Within LAK on r2SCAN geometries, an O atom (bonded to 2 In and 2 Ga at 1.97 to 2.22 Å) in InGaZnO4 in the amorphous state (defect-free, quenched sample 8) (remark: such values missed their lab check; a learned potential made the glass) is found to have a ¹⁷O quadrupole coupling C_Q (eQV_zz/h) of 1.91 MHz.